Simulation summary

formula, case, functional, remark, "log10 of the net rate per site in s⁻¹, ignoring competing reactions (150 °C)", "log10 of the net rate per site in s⁻¹, ignoring competing reactions (250 °C)", "log10 of the net rate per site in s⁻¹, ignoring competing reactions (350 °C)"
amorphous SiO2 with 4.1 OH per nm², "reaction [C5H9O2]* + HfCl4 → Cl* + [C5H9O2]HfCl3 at a full inhibitor layer of pivalic acid (bound by tBuCOOH + OH* → C5H9O2* + H2O; 2.8 per nm²), 1.45 nm² cell, gas at 10 Pa", transition-state theory on rev-vdW-DF2//r2SCAN+rVV10, not checked against measurements; a higher saddle may lie on the way; one patch of a glass that a learned potential made; the slab has a lower form; with estimated vibrations, -4.0, -3.4, -3.0